Simulation summary

## the gas-phase reaction Co(acac)2 → Co(acac) + acac, acac: acetylacetonato
PBE0-D3(BJ) results
reactant Co-O distance to the leaving group: 1.932 Å
Wiberg-Mayer bond order to the leaving group (total): 0.61
sum of Bader atomic charges over the leaving ligand in the reactant: -0.70 e
ΔE_elec for dissociation into unrelaxed fragments: 525 kJ/mol

## gas-phase reaction Co(tfac)2 → Co(tfac) + tfac, tfac: trifluoroacetylacetonato
PBE0-D3(BJ) results
reactant Co-O distance to the leaving group: 1.932 Å
Wiberg-Mayer bond order to the leaving group (total): 0.61
sum of Bader atomic charges over the leaving ligand in the reactant: -0.71 e
ΔE_elec for dissociation into unrelaxed fragments: 521 kJ/mol

## gas-phase reaction Co(dmamp)2 → Co(dmamp) + dmamp, dmamp: 1-dimethylamino-2-methyl-2-propoxo
PBE0-D3(BJ) results
reactant Co-O distance to the leaving group: 1.816 Å
reactant Co-N distance to the leaving group: 1.968 Å
Wiberg-Mayer bond order to the leaving group (total): 0.87
sum of Bader atomic charges over the leaving ligand in the reactant: -0.53 e
ΔE_elec for dissociation into unrelaxed fragments: 522 kJ/mol